Calculated properties

Na2LiAg2AuC6 [C2] by DFT-r2SCAN → atomic volume 20 Å³ per atom